(101)-oriented α-cristobalite SiO2 with a single-silanol surface concentration of 4.9 × 10¹⁴ cm⁻², S atom (in a molecule with no bond to the surface; bonded to H and C; accepting an H bond from O) of intact adsorbed BuSH, adsorbate coverage of 0.61 per nm²; r²SCAN on r²SCAN+rVV10 geometries; ground-state partial charge on S from Bader analysis: -0.06 e; S Bader charge (core-hole state, incl. hole charge): -0.06 e; core-hole-induced increase in the adsorbate's Bader electron count (overestimates CT): 0.11
Si(100)-p(2×2) (clean, buckled dimers), S atom (bonded to 4 F, and to 2 Si of the surface) of intact adsorbed SF4, adsorbate coverage of 0.85 per nm²; r²SCAN on r²SCAN+rVV10 geometries (remark: at best metastable, as a reacted form is lower); ground-state partial charge on S from Bader analysis: 1.65 e